Simulation summary

Crystal	System	Functional	Bader charge of the reacting Al atom at the transition state [e]	Bader charge of the reacting F atom at the transition state [e]	Bader charge of the reacting Zn atom at the transition state [e]	Bader charge of the reacting C atom at the transition state [e]
fluorinated α-Al<sub>2</sub>O<sub>3</sub> (0001) surface with an F coverage of 15.3 nm⁻²	ligand transfer F* + Zn(CH3)2 → CH3* + ZnF(CH3), which hands CH3 to a top Al atom (originally bonded to 3 O and 3 F), surface unit cell of 1.37 nm²	r2SCAN+rVV10	2.58	-0.89	1.01	-0.82